Calculated properties

PBEsol predicts that Mo2GaC (P-6m2) has a heat of formation of -0.13 eV per atom.
PBEsol gives InCu$_3$SrSe$_4$ (Ama2) a heat of formation of -0.64 eV per atom.
TPSS predicts that MgV2B6 (P6/mmm) has a heat of formation of -0.54 eV per atom.
PBEsol+D3 predicts that ordered CuI$_2$Br$_{0.5}$Cl$_{0.5}$ (Pm) has a heat of formation of -0.50 eV per atom.
HSE06 predicts that In$_2$Ba$_3$Ge$_4$ (C2/m) (remark: doubtful: it includes the strain energy of another functional's geometry) has a heat of formation of -0.54 eV per atom.
OFR2 predicts that InAu$_6$Ag$_2$Sb (C2) (remark: doubtful: it includes the strain energy of another functional's geometry) has a heat of formation of -0.05 eV per atom.
PET-OMat-S (machine-learned potential) gives ordered InAu$_2$Sb$_{0.5}$P$_{0.5}$ (I4/mmm) a heat of formation of 0.00 eV per atom.
r2SCAN-L gives AlBa$_6$SbAs (P-6) (remark: doubtful: it includes the strain energy of another functional's geometry) a heat of formation of -0.72 eV per atom.